Computed values

We ran r²SCAN on Si3P4 [I-42m, #121] and found that its density is 2.59 g/cm³, its energy above competing phases is 21 meV/atom and its cohesive energy is 4.09 eV/atom.
When Ba2MnO4 [I4/mmm, #139] is calculated with r²SCAN+U, the shear modulus is 57 GPa and the Young's modulus is 145 GPa.